DFT results

crystal; space group; functional; result
trigonal Sr3Fe2ScO9; P-3m1, No. 164; r2SCAN+U; "Bader volume averaged over Sr sites 15.5 Å3; Bader volume averaged over Fe sites 6.5 Å3; Bader volume averaged over Sc sites 7.8 Å3; Bader volume averaged over O sites 12.3 Å3"
orthorhombic BaMgSn2; Pnma, No. 62; DFT-r2SCAN; "Bader volume averaged over Ba sites 30.6 Å3; Bader volume averaged over Mg sites 8.9 Å3; Bader volume averaged over Sn sites 43.8 Å3"
monoclinic CsAsOF4; P21/c, No. 14; DFT-r2SCAN; "Bader volume averaged over Cs sites 35.4 Å3; Bader volume averaged over As sites 5.4 Å3; Bader volume averaged over O sites 14.8 Å3; Bader volume averaged over F sites 15.5 Å3"
hexagonal Ti5As3N; P63/mcm, No. 193; DFT-r2SCAN; "Bader volume averaged over Ti sites 10.1 Å3; Bader volume averaged over As sites 21.8 Å3; Bader volume averaged over N sites 11.0 Å3"
orthorhombic Y3AlN; Cmcm, No. 63; DFT-r2SCAN; "Bader volume averaged over Y sites 18.5 Å3; Bader volume averaged over Al sites 38.4 Å3; Bader volume averaged over N sites 16.7 Å3"
trigonal CsLiTcBr6; P312, No. 149; r2SCAN+rVV10; "Bader volume averaged over Cs sites 39.3 Å3; Bader volume averaged over Li sites 3.7 Å3; Bader volume averaged over Tc sites 13.8 Å3; Bader volume averaged over Br sites 37.4 Å3"
cubic Ba4GeAs4; P-43n, No. 218; r2SCAN+rVV10; "Bader volume averaged over Ba sites 29.8 Å3; Bader volume averaged over Ge sites 17.3 Å3; Bader volume averaged over As sites 41.1 Å3"
trigonal K3NaCd2F9; P-3m1, No. 164; DFT-r2SCAN; "Bader volume averaged over K sites 20.7 Å3; Bader volume averaged over Na sites 7.2 Å3; Bader volume averaged over Cd sites 12.8 Å3; Bader volume averaged over F sites 16.3 Å3"
trigonal Sc2NH2; P-3m1, No. 164; DFT-r2SCAN; "Bader volume averaged over Sc sites 9.6 Å3; Bader volume averaged over N sites 14.5 Å3; Bader volume averaged over H sites 7.7 Å3"
vacancy-ordered double perovskite Rb2PtBr6; Fm-3m, No. 225; r2SCAN+rVV10; "Bader volume averaged over Rb sites 27.6 Å3; Bader volume averaged over Pt sites 15.9 Å3; Bader volume averaged over Br sites 34.3 Å3"
La2AlSi; Pmc21; DFT-r2SCAN; Bader volume averaged over Al sites 24.0 Å3
monoclinic Sc2Co; C2/m, No. 12; DFT-r2SCAN; "Bader volume averaged over Sc sites 15.2 Å3; Bader volume averaged over Co sites 27.4 Å3"
orthorhombic Cu2OF2; Fddd, No. 70; r2SCAN+U; "Bader volume averaged over Cu sites 11.8 Å3; Bader volume averaged over O sites 12.7 Å3; Bader volume averaged over F sites 16.3 Å3"
orthorhombic Ti8CrSb2; Immm, No. 71; DFT-r2SCAN; "Bader volume averaged over Ti sites 13.8 Å3; Bader volume averaged over Cr sites 20.3 Å3; Bader volume averaged over Sb sites 30.1 Å3"
monoclinic CaV2(PO4)2; C2/c, No. 15; r2SCAN+U; "Bader volume averaged over Ca sites 12.2 Å3; Bader volume averaged over V sites 11.1 Å3; Bader volume averaged over P sites 2.8 Å3; Bader volume averaged over O sites 14.9 Å3"
C17H17N3O; P21; r2SCAN+rVV10; "Bader volume averaged over C sites 9.4 Å3; Bader volume averaged over H sites 6.8 Å3; Bader volume averaged over O sites 13.5 Å3; Bader volume averaged over N sites 13.6 Å3"
hexagonal Mg6PdIn2; P-62m, No. 189; DFT-r2SCAN; "Bader volume averaged over Mg sites 8.0 Å3; Bader volume averaged over Pd sites 47.5 Å3; Bader volume averaged over In sites 47.0 Å3"
rhombohedral Li3Sc3USe8; R-3m, No. 166; DFT-r2SCAN; "Bader volume averaged over Li sites 4.1 Å3; Bader volume averaged over Sc sites 10.8 Å3; Bader volume averaged over U sites 19.9 Å3; Bader volume averaged over Se sites 34.7 Å3"
orthorhombic ordered In1.5Ga1.5Sn4; Immm, No. 71; DFT-r2SCAN; "Bader volume averaged over In sites 26.2 Å3; Bader volume averaged over Ga sites 19.8 Å3; Bader volume averaged over Sn sites 28.5 Å3"
tetragonal Cs3Sn2Br5Cl2; I4/mmm, No. 139; r2SCAN+rVV10; "Bader volume averaged over Cs sites 41.9 Å3; Bader volume averaged over Sn sites 21.6 Å3; Bader volume averaged over Br sites 40.2 Å3; Bader volume averaged over Cl sites 40.4 Å3"
tetragonal ScPd9Al2; P4/mmm, No. 123; DFT-r2SCAN; "Bader volume averaged over Sc sites 9.8 Å3; Bader volume averaged over Pd sites 17.1 Å3; Bader volume averaged over Al sites 7.4 Å3"
monoclinic BaCoGe; C2/m, No. 12; DFT-r2SCAN; "Bader volume averaged over Ba sites 29.2 Å3; Bader volume averaged over Co sites 18.0 Å3; Bader volume averaged over Ge sites 30.6 Å3"
tetragonal TaIr2Cu; I4/mmm, No. 139; DFT-r2SCAN; "Bader volume averaged over Ta sites 11.7 Å3; Bader volume averaged over Ir sites 17.8 Å3; Bader volume averaged over Cu sites 10.6 Å3"
Co2HfSi; Fm-3m; DFT-r2SCAN; "Bader volume averaged over Co sites 12.7 Å3; Bader volume averaged over Hf sites 11.9 Å3; Bader volume averaged over Si sites 14.6 Å3"
orthorhombic NaBaAlF6; Pna21, No. 33; DFT-r2SCAN; "Bader volume averaged over Na sites 8.3 Å3; Bader volume averaged over Ba sites 23.7 Å3; Bader volume averaged over Al sites 3.0 Å3; Bader volume averaged over F sites 14.8 Å3"
cubic Fr2PaAt6; Fm-3m, No. 225; r2SCAN+rVV10; "Bader volume averaged over Fr sites 47.4 Å3; Bader volume averaged over Pa sites 23.3 Å3; Bader volume averaged over At sites 55.9 Å3"
Ta3W5; P4/mmm; DFT-r2SCAN; "Bader volume averaged over Ta sites 14.6 Å3; Bader volume averaged over W sites 17.8 Å3"
monoclinic Mg3AuGa3; C2/m, No. 12; DFT-r2SCAN; "Bader volume averaged over Mg sites 6.9 Å3; Bader volume averaged over Au sites 31.2 Å3; Bader volume averaged over Ga sites 26.8 Å3"
cubic AgSeF6; Fm-3m, No. 225; DFT-r2SCAN; "Bader volume averaged over Ag sites 17.4 Å3; Bader volume averaged over Se sites 8.2 Å3; Bader volume averaged over F sites 15.7 Å3"
orthorhombic Co8Ge2B3; Pmmn, No. 59; DFT-r2SCAN; "Bader volume averaged over Co sites 10.1 Å3; Bader volume averaged over Ge sites 13.6 Å3; Bader volume averaged over B sites 6.8 Å3"
UPdSb; P63/mmc; DFT-r2SCAN; "Bader volume averaged over U sites 22.7 Å3; Bader volume averaged over Pd sites 21.6 Å3; Bader volume averaged over Sb sites 26.9 Å3"
ScWO4; Cmmm; r2SCAN+U; "Bader volume averaged over Sc sites 8.3 Å3; Bader volume averaged over W sites 10.0 Å3; Bader volume averaged over O sites 13.0 Å3"